Simulation summary

initially bare Al(100), then modified (added F: 9.4 per nm²), recoil ejection of AlF from the surface, kick along the outward normal to the group AlF as a whole, which has 4 Al-F bonds to the surface and whose Al lies 2.09 Å below the highest atom, 1.27 nm² cell at 0 K
functional: RPBE on r2SCAN geometries
remark: the same calculation in r2SCAN missed its lab check on differences between elements' cohesive energies
frozen-atom removal energy (to take neutral AlF far away with every atom frozen): 5.72 eV

initially bare amorphous HfO2 surface with O replaced by 2 F (7.5 per nm²), recoil ejection of HfF from the surface, kick along the outward normal to the group HfF as a whole, which has 6 Hf-F bonds to the surface and whose Hf lies 1.82 Å below the highest atom, 1.19 nm² cell at 0 K
functional: HSE06 on r2SCAN geometries
remark: not checked against measurements; a learned potential made the glass
frozen-atom removal energy (to take neutral HfF far away with every atom frozen): 23.46 eV

initially bare Ge(100), with buckled dimers (p(2×2)), then modified (added HCl: 3.1 per nm²), recoil ejection of H from the surface, kick along the outward normal to the H atom, which has 1 H-Ge bond to the surface and lies 0.52 Å below the highest atom, 1.28 nm² cell at 0 K
functional: r²SCAN
remark: this method missed its lab check on differences between elements' cohesive energies
frozen-atom removal energy (to take neutral H far away with every atom frozen): 3.17 eV

Si0.5Ge0.5(100)-(2×1):H surface (initially one H per dimer atom) with HF added at a coverage of 2.4 nm⁻², recoil ejection of H from the surface, kick along the outward normal to the H atom, which has 1 H-Ge bond to the surface and lies 1.66 Å below the highest atom, 1.22 nm² cell at 0 K
functional: r2SCAN+rVV10 on r2SCAN geometries
remark: not checked against measurements
frozen-atom removal energy (to take neutral H far away with every atom frozen): 3.20 eV